Simulation summary

Compound  System  Functional  Shortest bond from adsorbate C to surface Zr [Å]  Shortest bond from adsorbate C to surface O [Å]  Largest change in C-H bond length on adsorption [Å]
CH$_2$ on clean monoclinic ZrO$_2$(-111)  0.75 intact molecules per nm²  r2SCAN+rVV10  2.23  1.43  0.014